Ga on Si's site near the interface of pseudomorphic Si0.75Ge0.25 on Si(001) (2.1 Å into the Si0.75Ge0.25 from interface 1, at a site bonded to 4 Si, Fermi level at the VBM of Si0.75Ge0.25, against α-Ga and Si) was studied in HSE06 (remark: one site in one model; a hybrid's energy for a metal is a doubtful reference; not checked against measurements), where its formation energy (charge -1) equals 0.84 eV.
a near-interface H_i at the GaAs(001)/pseudomorphic In0.5Ga0.5P interface (4.2 Å into the GaAs from interface 1, bonded to 1 As + 1 Ga at charge +1, bonded to 1 Ga at charge -1, Fermi level at the VBM of GaAs, against H2 molecules) was studied in HSE06 (remark: one site in one model; its depth differs with its charge; not checked against measurements), where its formation energy (charge -1) equals 2.43 eV.
Within r2SCAN, an O vacancy near the interface of SiO2 on Si0.25Ge0.75(001) at its own lattice constant (2-coordinate site (bonded to Si) in a-SiO2, 5.6 Å away from interface 2, electron chemical potential at the Si0.25Ge0.75 VBM, O2 molecules as reservoir) (remark: one site in one model; not checked against measurements) is found to have a formation energy (charge 0) of 5.71 eV.
cyclo[CH(SiI)CHCHCHCH] adsorbed on the mixed Mo/Si termination of tetragonal-phase MoSi2(110) was studied in optB88-vdW//rev-vdW-DF2 (remark: the same calculation in rev-vdW-DF2 missed its lab check; some starts fell apart, so it may be short-lived), where its formation energy (against HI(g), SiH4(g), CH4(g) and H2(g)) equals 2.77 eV.
Within HSE06, an N vacancy near the interface of HfO2 on GaN(0001) (1.5 Å into the GaN from interface 1, the Ga face, (0001), of GaN against HfO2, at a site bonded to 4 Ga, Fermi level at the VBM of GaN, against N2 molecules) (remark: one site in one model; not checked against measurements) is found to have a formation energy (charge 0) of 3.89 eV and a formation energy (charge -1) of 6.53 eV.
Within HISS, interstitial H near the interfaces of Hf0.5Zr0.5O2 on an interfacial SiO2 layer on Si(001) (3.1 Å into the amorphous Hf0.5Zr0.5O2 from interface 2, the first interface of SiO2 with Hf0.5Zr0.5O2, bonded to 1 O at charge +1, bonded to 2 Hf + 1 Zr at charge -1, Fermi level at the VBM of Si, against H2 molecules) (remark: one site in one model; the H stays a proton, with its electrons on the stack's own atoms; not checked against measurements) is found to have a formation energy (charge 0) of 0.69 eV.
SiH3SiH2 adsorbed on Co/Si-terminated CoSi(100) precovered with 1.9 (Cp) per nm² (1.56 nm² cell) was studied in optB88-vdW//rev-vdW-DF2 (remark: the same calculation in rev-vdW-DF2 missed its lab check on clean surfaces), where its formation energy (against SiH4(g) and H2(g)) equals -2.15 eV.
Within HISS, interstitial O near the interface of Al2O3 on GaN(0001) (0.0 Å into the GaN from interface 2, the N face, (000-1), of GaN against Al2O3, bonded to 3 Ga at charge +2, bonded to 3 Al at charge -2, Fermi level at the VBM of GaN, against O2 molecules) (remark: one site in one model; not checked against measurements) is found to have a formation energy (charge 0) of 0.50 eV.